- diamond cubic silicon, vacancy paired with a substitutional Al atom (VSi–AlSi), charge -2, spin 1/2, about C2h symmetry, nucleus: Si with 4 Si at 2.35 to 2.36 Å, 3.98 Å from the atom with the most spin, mean of 4 alike: DD-PBE0 on HSE06 geometries (remark: the isotropic part lacks core polarization) Si-29 contact hyperfine constant -6.33 MHz, anisotropic HF interaction constant b for ²⁹Si (defined by A∥ = a + 2b) -2.35 MHz
- 4H-silicon carbide (space group P6_3mc), Ti-on-Si substitution (TiSi), 4H polytype, charge -1, spin 1/2, on the quasi-cubic site of Si, about C1 symmetry, nucleus: Si with 4 C at 1.84 to 1.91 Å, 3.02 Å from the atom with the most spin: DD-PBE0 on HSE06 geometries (remark: not fully relaxed; sensitive to the k-mesh; rough, as it's sensitive to the k-mesh; the isotropic part lacks core polarization) Si-29 contact hyperfine constant -48.1 MHz, anisotropic HF interaction constant b for ²⁹Si (defined by A∥ = a + 2b) -0.97 MHz
- beta-Si3N4 (space group P63/m), Sn on Si's site, charge -1, spin 1/2, about Cs symmetry, nucleus: Si with 4 N at 1.69 to 1.77 Å, 3.0 Å from the atom with the most spin, mean of 2 alike: HSE (remark: this charge is never the stable one; the isotropic part lacks core polarization) Si-29 contact hyperfine constant -2.18 MHz, anisotropic HF interaction constant b for ²⁹Si (defined by A∥ = a + 2b) -0.96 MHz